DFT results

Within r2SCAN with HSE06 band edges, Na on Rb's site in Rb2NaHoF6 (I4/m) is found to have a unpaired electrons (charge +1) of 1, a unpaired electrons (charge 0) of 0.00 and a unpaired electrons (charge -1) of 1.
Lithium on the strontium site (Li_Sr) in Sr2YAlTe5 (#36) (crystallographic site 4a located at 0, 0.12, 0.36) was studied in r2SCAN+rVV10 with HSE06 band edges, where its unpaired electrons (charge +1) equals 0.00, its unpaired electrons (charge 0) equals 1 and its unpaired electrons (charge -1) equals 0.00.
Within r2SCAN with HSE06 band edges, a lithium monovacancy (V_Li) in LiInMo3O8 (#156) (remark: further charges may be stable) is found to have a unpaired electrons (charge 0) of 1 and a unpaired electrons (charge -1) of 0.00.
Mg on Bi's site in epsilon-Bi2O3 (Pccn) was studied in r2SCAN with HSE06 band edges, where its unpaired electrons (charge +1) equals 0.00, its unpaired electrons (charge 0) equals 1 and its unpaired electrons (charge -1) equals 0.00.
Within r2SCAN with HSE06 band edges, magnesium on the aluminum site (Mg_Al) in Ga3AlN4 (#215) (remark: further charges may be stable) is found to have a unpaired electrons (charge 0) of 1 and a unpaired electrons (charge -1) of 0.00.
Copper in an interstitial position (Cu_i) in Sr(NO3)2 (#205) was studied in r2SCAN with HSE06 band edges (remark: further charges may be stable), where its unpaired electrons (charge +2) equals 1, its unpaired electrons (charge +1) equals 0.00 and its unpaired electrons (charge 0) equals 1.
Molybdenum on the vanadium site (Mo_V) in cubic HfV2O7 (#205) was studied in r2SCAN with HSE06 band edges (remark: further charges may be stable), where its unpaired electrons (charge +1) equals 0.00 and its unpaired electrons (charge 0) equals 1.
A silver antisite on the indium site (Ag_In) in Ag2InGaS4 (#82) was studied in r2SCAN with HSE06 band edges, where its unpaired electrons (charge -1) equals 1 and its unpaired electrons (charge -2) equals 0.00.
A zinc antisite on the bismuth site (Zn_Bi) in BiZn2VO6 (#2) was studied in r2SCAN with HSE06 band edges, where its unpaired electrons (charge +1) equals 0.00, its unpaired electrons (charge 0) equals 1 and its unpaired electrons (charge -1) equals 0.00.
F on O's site in Cs2C2O4 (P21/c) (site 4e at 0.5 0.15 0.77) was studied in r2SCAN with HSE06 band edges (remark: further charges may be stable), where its unpaired electrons (charge +1) equals 0.00, its unpaired electrons (charge 0) equals 1 and its unpaired electrons (charge -1) equals 0.00.
A selenium monovacancy (V_Se) in Cu2Al2TeSe3 (#5) (Wyck. 4c, x/a = 0.25, y/b = 0.26, z/c = 0.75) was studied in r2SCAN with HSE06 band edges (remark: further charges may be stable), where its unpaired electrons (charge +2) equals 0.00, its unpaired electrons (charge 0) equals 0.00, its unpaired electrons (charge -1) equals 1 and its unpaired electrons (charge -2) equals 0.00.
Within r2SCAN with HSE06 band edges, B vacancy in Bi3(TeO6)(BO3) (P63) is found to have a unpaired electrons (charge +2) of 1, a unpaired electrons (charge +1) of 0.00, a unpaired electrons (charge -1) of 0.00 and a unpaired electrons (charge -3) of 0.00.